Simulation summary

aqueous Cd-Te scission with HBr as the etching species (Cd(OH)(H2O)2-TeH cluster for CdTe), 3 further explicit waters, etchant at 1 mol/L, its parts already together, a path on which the metal first binds the new group by PBE0-D3(BJ)/SMD//B3LYP-D4 (remark: this method missed its lab check; the change with temperature is unreliable; the metal has fewer neighbors than in many solids, so may react far more easily than its film; the metal may hold too few waters; ωB97M-V's barriers on metals are below measured ones) => common logarithm of the transition-state theory (TST) rate per bond per second with 1 molar pre-associated etchant at 80 °C 3.9
AlEt3 adsorbed on bare bixbyite Y2O3(111), coverage 0.52 per nm², intact by r2SCAN+rVV10 (remark: not checked against measurements; counts from the monomer, though the vapour can be largely dimers) => Ead (negative values indicate attraction to the surface) -3.31 eV